Computed values

According to r2SCAN, an O atom (bonded to 1 In and 3 Zn; 3.14 Å from the defect) at an O vacancy (charge 0; the missing O was bonded to 3 In and 1 Zn; nearest metals Zn at 1.6 Å, In at 2.0 Å, In at 2.0 Å, In at 2.9 Å and In at 3.1 Å) in a-InZnO (In:Zn = 1:1) (remark: such values missed their lab check; a learned potential made the glass) has an oxygen-17 quadrupolar coupling C_Q of -1.33 MHz and an EFG tensor asymmetry of 0.05. At the HSE06 on r²SCAN geometries level, an O atom (bonded to 1 In, 1 Ga and 2 Zn; 3.93 Å from the defect) at interstitial H (charge +1; as a hydroxyl; nearest metals In at 2.5 Å, In at 2.6 Å, Ga at 2.9 Å, In at 3.2 Å and In at 3.5 Å) in low-density a-InGaZnO4 (ρ = 5.53 g/cm³) (remark: such values missed their lab check; a learned potential made the glass) shows an oxygen-17 quadrupolar coupling C_Q of 2.69 MHz. At the HSE06 on r²SCAN geometries level, an O atom (bonded to 2 In and 2 Zn; to 2 In and 3 Zn without the defect; 3.44 Å from the defect) at an O vacancy holding two H (charge +2; as one H on metal and a hydroxyl; the missing O was bonded to 2 In and 2 Zn; nearest metals In at 2.1 Å, Zn at 2.1 Å, Zn at 2.4 Å, In at 2.8 Å and Zn at 3.0 Å) in amorphous In-Zn oxide (In:Zn = 1:2) (remark: such values missed their lab check; a learned potential made the glass) shows an oxygen-17 quadrupolar coupling C_Q of 1.53 MHz. According to HSE06 on r²SCAN geometries, an O atom (bonded to 4 Zn; 3.24 Å from the defect) at an O vacancy (charge +2; the missing O was bonded to 1 Ga and 3 Zn; nearest metals Zn at 2.2 Å, Zn at 2.4 Å, Zn at 2.8 Å, Ga at 2.9 Å and Ga at 3.1 Å) in a-GaZnO (Ga:Zn = 1:5) (remark: such values missed their lab check; a learned potential made the glass; includes a lasting rearrangement of the glass) has an oxygen-17 quadrupolar coupling C_Q of 2.02 MHz. At the HSE06 on r²SCAN geometries level, an O atom (bonded to 3 Ga; 2.66 Å from the defect) at an O vacancy holding one H (charge +1; as H on metal; the missing O was bonded to 3 Ga; nearest metals Ga at 1.8 Å, Ga at 2.2 Å, Ga at 2.3 Å, Ga at 3.1 Å and Ga at 3.6 Å) in glassy Ga2O3 (remark: such values missed their lab check; a learned potential made the glass) shows an oxygen-17 quadrupolar coupling C_Q of 6.37 MHz. At the r2SCAN level, an O atom (neighbours Ga at 1.97 Å (which has 6 O), In at 2.09 Å (4 O), In at 2.09 Å (5 O); 3.55 Å from the defect) at an O vacancy holding one H (charge -1; as H on metal; the missing O was bonded to 1 In, 1 Ga and 2 Zn; nearest metals Ga at 1.7 Å, Zn at 1.9 Å, Zn at 1.9 Å, In at 2.6 Å and Ga at 3.2 Å) in amorphous InGaZnO_x (In/Ga/Zn molar ratio 4/2/3) (remark: such values missed their lab check; a learned potential made the glass; metals trap two of the electrons, and in HSE06 such forms are almost never as stable as charge +1) shows an oxygen-17 quadrupolar coupling C_Q of 5.59 MHz and an EFG tensor asymmetry of 0.47. According to LAK on r²SCAN geometries, an O atom (bonded to 1 In and 2 Ga; 2.93 Å from the defect) at an O vacancy holding one H (charge +1; as H on metal; the missing O was bonded to 1 In and 2 Ga; nearest metals Ga at 1.9 Å, Ga at 2.1 Å, In at 2.2 Å, Ga at 3.6 Å and Ga at 3.6 Å) in amorphous In-Ga oxide (In:Ga = 1:5) (remark: such values missed their lab check; a learned potential made the glass) has an oxygen-17 quadrupolar coupling C_Q of 4.55 MHz. At the LAK on r²SCAN geometries level, an O atom (bonded to 2 In and 1 Ga at 1.91 to 2.13 Å) in amorphous InGaZnO_x (In/Ga/Zn molar ratio 3/1/1) (defect-free, quenched sample 5) (remark: such values missed their lab check; a learned potential made the glass) shows an oxygen-17 quadrupolar coupling C_Q of 5.19 MHz.